transition-state theory on ωB97M-V//r²SCAN+rVV10 predicts that the reaction O-H* + Y(MeCp)3 → O-Y(MeCp)2* + MeCpH (Y(MeCp)3 = tris(methylcyclopentadienyl)yttrium) on a-HfO2 slab with 6.7 surface OH per nm² (cell footprint 1.19 nm², gas pressure set to 10 Pa) (remark: r2SCAN+rVV10 missed its lab check on sticking probabilities; a lower path may exist; crowded by its periodic images; one patch of a glass that a learned potential made) has an Arrhenius activation energy of the reaction from the adsorbed state at 250 °C of 0.80 eV and a log10 of the forward rate constant from the adsorbed state (s⁻¹) at 250 °C of 4.9.
transition-state theory on ωB97M-V//r²SCAN+rVV10 gives the reaction C2F3O2* + H2 → CF3COOH + H* at a full inhibitor layer of CF3COOH (bound by CF3COOH + OH* → C2O2F3* + H2O; 3.4 per nm²) on a-SiO2 slab with 4.1 surface OH per nm² (cell footprint 1.45 nm², gas pressure set to 10 Pa) (remark: r2SCAN+rVV10 missed its lab check on layers' densities and losses; one patch of a glass that a learned potential made; the slab has a lower form) an Arrhenius activation energy of the reaction from the adsorbed state at 250 °C of 2.10 eV, a log10 of the forward rate constant from the adsorbed state (s⁻¹) at 250 °C of -10.7, a log10 of the backward rate constant (s⁻¹) at 250 °C of -1.0 and a base-10 logarithm of the reactive sticking coefficient, 250 °C of -23.1.
transition-state theory on r²SCAN+rVV10 predicts that the reaction O-H* + MoCl5 → O-MoCl4* + HCl at a full inhibitor layer of benzoic acid (bound by PhCOOH + OH* → C7H5O2* + H2O; 4.5 per nm²), less one molecule per cell, on a-Al2O3 slab with 7.2 surface OH per nm² (cell footprint 1.11 nm², gas pressure set to 10 Pa) (remark: not checked against measurements; an unconfirmed saddle; one patch of a glass that a learned potential made; other bonds change too; the slab has a lower form; with estimated vibrations) has an Arrhenius activation energy of the reaction from the adsorbed state at 400 °C of 0.63 eV, a base-10 logarithm of the Arrhenius A factor for reaction from the adsorbed precursor state in s⁻¹ at 400 °C of 11.3, a log10 of the forward rate constant from the adsorbed state (s⁻¹) at 400 °C of 6.6, a log10 of the backward rate constant (s⁻¹) at 400 °C of 6.7 and a base-10 logarithm of the reactive sticking coefficient, 400 °C of -5.3.
transition-state theory on r²SCAN+rVV10 predicts that the reaction TiBr4 → TiBr3* + Br* at a full inhibitor layer of aniline (bound by aniline → C6H6N* + ½ H2; 5.4 per nm²) on bare (111) face of copper (cell footprint 1.48 nm², gas pressure set to 10 Pa) (remark: not checked against measurements; a surface atom is drawn up, over an unknown barrier; from a constrained structure, not a true saddle; the inhibitors move aside, over an unknown barrier; the top may be a constrained point on the way into the layer; the top of the way in, as none of the reaction's own was located; with estimated vibrations) has an Arrhenius activation energy of the reaction from the adsorbed state at 400 °C of 2.75 eV, a base-10 logarithm of the Arrhenius A factor for reaction from the adsorbed precursor state in s⁻¹ at 400 °C of 13.1, a log10 of the forward rate constant from the adsorbed state (s⁻¹) at 400 °C of -7.5 and a log10(r_fwd / s⁻¹) per site at 400 °C, reverse reaction neglected of -18.3.